DFT results

[DFT (r2SCAN)] amorphous InGaZnO4, Ga atom (bonded to 5 O at 1.82 to 2.28 Å), defect-free, quenched sample 2 (remark: such values missed their lab check; a learned potential made the glass): NQCC C_Q for Ga-71 = 23.1 MHz, asymmetry ηQ of the quadrupole coupling tensor = 0.71
[transition-state theory on r²SCAN+rVV10] one Cu atom adsorbed on two Mo monolayers grown pseudomorphically on W(110) (remark: not checked against measurements; the added element's arrangement is assumed): single-path hopping rate in the most favorable direction at 25 °C = 5e+07 s⁻¹, single-path hopping rate in the most favorable direction at 100 °C = 3.6e+08 s⁻¹, single-path hopping rate in the most favorable direction at 250 °C = 3.4e+09 s⁻¹, single-path hopping rate in the most favorable direction at 400 °C = 1.2e+10 s⁻¹
[LAK + Landauer transport] asymmetrical tilt boundary (0 1 -1)/(-5 8 -3) in face-centered cubic iridium, tilt axis [111], misorientation 38.2° (remark: the same calculation in r2SCAN missed its lab check): area-normalized resistance = 0.761 fΩ m², electron reflection coefficient R (mean) = 60.0 %, G/A (Landauer) = 0.7888 ×10¹⁵ S/m²
[r²SCAN with semicore states] amorphous In2O3 (a-In2O3), O atom (bonded to 3 In at 2.03 to 2.16 Å), sample 4, generated by quenching, no defect introduced (remark: such values missed their lab check; a learned potential made the glass): C_Q (e²qQ/h) of ¹⁷O = 4.81 MHz
[hybrid DFT (HSE06)] P_S in free-standing puckered monolayer SnS (remark: not checked against measurements): formation energy when neutral (from black P and α-S) = 2.00 eV
[HSE06 on r²SCAN geometries] amorphous indium-zinc oxide (1:5 In:Zn), O atom (bonded to 3 In and 1 Zn; 2.73 Å from the defect) at an O vacancy (charge 0; the missing O was bonded to 3 In and 2 Zn; nearest metals In at 1.5 Å, Zn at 2.2 Å, Zn at 2.3 Å, In at 2.6 Å and In at 2.6 Å) (remark: such values missed their lab check; a learned potential made the glass): C_Q (e²qQ/h) of ¹⁷O = 3.99 MHz
[ωB97M-V//ωB97X-D3(BJ)] the gas-phase dissociative ionization e⁻ + AlMe3(OH2) → AlMe2(OH2) + CH3⁺ + 2 e⁻ (remark: not checked against measurements): 0 K thermochemical threshold energy = 13.53 eV
[hybrid DFT (HSE06)] wurtzite Al0.67Sc0.33N with Ti on 12.5% of the cation sites and compensating vacancies on 4.17% of the cation sites, stress-free, one quasi-random Al24Sc16Ti6N48 cell, single domain (remark: not checked against measurements): piezoelectric modulus e33 = 3.56 C/m², piezoelectric modulus e31 = -0.62 C/m², piezoelectric modulus e15 = -0.09 C/m², effective piezoelectric stress coefficient e31,f of a clamped film = -4.00 C/m²